Calculated properties

The band of the antisymmetric Si-O stretch of O bonded to two Si (mixed with the O-C stretch of CH3 bonded to O; one mode per cell) at the reacting site after the step O-H* + SiPh(OMe)3 → O-SiPh(OMe)2* + MeOH on amorphous SiO2 with 4.1 OH/nm² (1.5 nm² per periodic cell) was studied in PBEsol (remark: one small patch, and a learned potential made the glass; the product may have lower forms), where its average length of the stretching bonds equals 1.652 Å.
The band of the Si-C stretch of CH3 bonded to Si (one mode per cell) at the reacting site after the step SiH3CH3(g) → SiH3* + CH3* (at the two atoms of one dimer (bare Si and bare Ge)) on otherwise H-terminated Si(001)-2×1 (2.4 nm² per periodic cell) was studied in PBEsol (remark: the product may have lower forms), where its average length of the stretching bonds equals 1.887 Å.
Within rev-vdW-DF2, the band of the Mo-C stretch of C bonded to Mo and O (the higher in wavenumber of 2 such; one mode per cell) at the reacting site after the step Mo(CO)6 → Mo(CO)5* + CO on hydroxylated (-111)-oriented monoclinic HfO2 surface with 2.3 × 10¹⁴ terminal and 2.3 × 10¹⁴ bridging OH per cm² (1.3 nm² per periodic cell) (remark: the product may have lower forms) is found to have an average length of the stretching bonds of 1.981 Å.
Within r2SCAN+rVV10, the band of the Ga-O stretch of OH bonded to Ga (the lower in wavenumber of 2 such; one mode per cell) at the reacting site before the step O-H* + O-AlCl2* → (O)2AlCl* + HCl (earlier: AlCl3 monomer binds at O-H and loses Cl as HCl) on amorphous InGaZnO4 with 6.9 OH per nm² (1.2 nm² cell) (remark: one small patch, and a learned potential made the glass; other bonds also changed, which the equation doesn't show) is found to have an average length of the stretching bonds of 1.818 Å and a longitudinal interatomic force constant (Cartesian IFC) of the bond of 16.8 eV/Å².